{"compound": "ordered Mg0.125Zn0.875Se", "space_group": "F-43m", "system": "Al_Mg center, atomically ordered alloy", "method": "DFT-r2SCAN", "Bader charge on Al for defect charge state q = +1 [e]": 2.25}
{"compound": "alpha-Si3N4", "space_group": "P31c", "system": "Al_i center", "method": "DFT-r2SCAN", "Bader charge on Al for defect charge state q = -5 [e]": 2.52}
{"compound": "Al_Ti in the TiN(001)/a-ZrO2/TiN(001) stack with 5.2 excess O per nm²", "system": "outermost electrode layer at interface 1, site coordinated by 5 N + 1 O, 8.6×10¹³ cm⁻²", "method": "LAK", "remark": "one site in one model", "Bader effective charge of the Al atom (negative = electrons gained) [e]": 2.55}